{"compound": "OH-terminated α-cristobalite SiO2(101) with 4.9 single Si-OH groups per nm²", "system": "band of the Si-O stretch of OH bonded to Si (mixed with the bend of OH bonded to Si; motion of the slab's own bonds; 6 modes per cell) at the reacting site before the step La-O-H* + HfCl4 → La-O-HfCl3* + HCl (earlier: LaCp3 binds at O-H and loses Cp as CpH, then H2O replaces the grafted group's Cp with OH, releasing CpH (twice)), cell area 1.6 nm²", "method": "DFT-PBEsol", "remark": "not checked against measurements; other bonds also changed, which the equation doesn't show", "absolute IR intensity A per cell (E-field perpendicular to the surface) [km/mol]": 430}
{"compound": "clean Si(001)-2×1", "system": "band of the Ge-Si stretch of SiH3 bonded to Ge (one mode per cell) at the reacting site after the step SiH4(g) → SiH3* + H* (at neighbouring atoms of two dimers in one row (bare Ge and bare Ge)), 2.4 nm² cell", "method": "rev-vdW-DF2", "remark": "not checked against measurements; the product may have lower forms", "absolute IR intensity A per cell (E-field perpendicular to the surface) [km/mol]": 0.0}
{"compound": "(0001) surface of β-Si3N4 bearing 6.0 NH2 and 6.0 NH per square nanometer", "system": "band of the Hf-N stretch of NH2 bonded to Hf (mixed with the rock of NH2 bonded to Hf and Si; one mode per cell) at the reacting site after the step N-HfCl3* + NH3 → N-HfCl2(NH2)* + HCl (earlier: HfCl4 binds at N-H and loses Cl as HCl), cell area 1.5 nm²", "method": "DFT-PBEsol", "remark": "not checked against measurements; the product may have lower forms; less sure, as it couples to atoms that were held; rough, from few k-points", "IR intensity per cell summed over both in-plane directions [km/mol]": 200}
{"compound": "amorphous InGaZnO4 with 6.9 OH per nm²", "system": "band of the bend of OH bonded to two Zn (the lower in wavenumber of 2 such; one mode per cell) at the reacting site before the step O-AlCl2* + H2O → O-AlCl(OH)* + HCl (earlier: AlCl3 monomer binds at O-H and loses Cl as HCl), 1.2 nm² cell", "method": "DFT-PBEsol", "remark": "not checked against measurements; one small patch, and a learned potential made the glass; rough, from few k-points", "IR intensity per cell summed over both in-plane directions [km/mol]": 100}